Calculated properties

MACE-MPA-0+D3(BJ) (machine-learned potential) gives SnSSe (No. 156) (on the lattice of GeSSe) an elastic stiffness constant C44 of 12.15 GPa.

r2SCAN+rVV10 gives WPtS4 (No. 10) (at 1 GPa) an electronic density of states near the Fermi level (within about 0.2 eV) of 0.427 states/eV per atom.

GW (G₀W₀@PBE) predicts that Ge3HfO8 (No. 71) has a calculated energy band gap of 3.5 eV.

r2SCAN+D3(BJ) predicts that ordered Cd0.5Zn0.5ClBr (No. 8) (+3% biaxial strain in the (100) plane) has a unit-cell parameter a of 12.11 angstrom, a b-axis lattice constant of 3.886 angstrom, a unit-cell edge length c of 6.756 angstrom, a D_calc of 4.374 g/cc, a mean nearest-neighbour distance of 2.573 angstrom and a minimum first-shell coordination distance d_min of Zn of 2.468 angstrom.

PET-MAD-S 1.6 (machine-learned potential) gives ordered InP0.5Sb0.5 (No. 160) an isotropic shear modulus μ (Hill approximation) of 23.23 GPa, a VRH-averaged elastic modulus E of 60.58 GPa, an elastic stiffness constant C11 of 84.71 GPa, an elastic stiffness constant C12 of 34.43 GPa, an elastic stiffness constant C13 of 31.93 GPa and an elastic stiffness constant C33 of 97.77 GPa.

PET-OMat-S (machine-learned potential) predicts that tetragonal SrHfO3 (I4/mcm) (+3% biaxial strain in the (001) plane) has a volume per atom of 15 Å^3/atom.

PET-OMAD-S (machine-learned potential) predicts that TaWSi2 (No. 166) (remark: doubtful: it relaxed to a cell whose proportions differ from the given one's by over 8%) has a volume per atom of 16 Å^3/atom.

PET-OMat-S (machine-learned potential) predicts that Mg3SnS2Te2 (P4/mmm) has a min. optical phonon freq. at Γ (imag. as negative) of -106.1 cm-1.

DFT (PBEsol) predicts that Mg2InAl3O8 (Cm) has a volume per atom of 10 Å^3/atom.

DFT (PBEsol) gives ordered SrGa1.5Al2.5 (No. 3) (at 4 GPa) a longest Sr bond length in the first coordination shell of 3.515 angstrom and a ΔV/V_0 of -5.903 %.

DFT (PBEsol) predicts that Ag5CuSn2 (Pm) has a volume per atom of 17 Å^3/atom.

DFT (PBEsol) predicts that ordered Ba0.5Sr0.5F2 (No. 129) (+1% biaxial strain in the (001) plane) has a static relative permittivity of 8.

DFT (PBEsol) predicts that La2RuNiO6 (No. 123) (remark: doubtful) has a max. atomic spin moment m_s of 0.285 Bohr magnetons.

SevenNet-l3i5 (machine-learned potential) gives Cu2ClF (No. 123) (remark: doubtful: it relaxed to a cell whose proportions differ from the given one's by over 8%) a volume per atom of 15 Å^3/atom.

DFT (PBEsol) gives VS2 (No. 205) (-1% biaxial strain in the (001) plane) a max. atomic spin moment m_s of 1.400 Bohr magnetons, a strain-induced change in total energy of 2.617 meV/atom and an average in-plane stress (tensile positive) of -2.539 GPa.

DFT (PBE) predicts that Ag3SI (R3) has an E − E(R32) of -10.71 meV/atom.

MACE-MPA-0 (machine-learned potential) gives LaGdO2S (No. 156) (+1.5% uniaxial strain along [11-20]) a strain-induced change in total energy of 1.569 meV/atom and a stress along the uniaxial loading direction (positive for tension) of 1.791 GPa.

DFT-LDA predicts that Hf2ZrTiO8 (Amm2) (remark: doubtful: it includes the strain energy of another functional's geometry) has an E_form of -3.7 eV per atom.

DFT (PBEsol) gives La2CuMg (No. 123) an electronic density of states near the Fermi level (within about 0.2 eV) of 1.157 states/eV per atom and an average Fermi velocity of 2.910 10⁵ m/s.

MACE-MPA-0 (machine-learned potential) gives FeCo3 (No. 123) (remark: doubtful: it relaxed to a cell whose proportions differ from the given one's by over 8%) an E − E(Cmmm) of 2.85 meV/atom.

DFT (PBEsol) gives PdCd3 (No. 221) an E_form of -0.2 eV per atom.

SCAN gives SnGeSiSe6 (No. 9) a calculated minimum direct energy gap of 1.588 eV.

r2SCAN meta-GGA gives LaYAl2O6 (No. 155) a calculated minimum direct energy gap of 5.091 eV.

SevenNet-l3i5 (machine-learned potential) predicts that Na4CaCS (P-6m2) has a min. optical phonon freq. at Γ (imag. as negative) of 70.04 cm-1.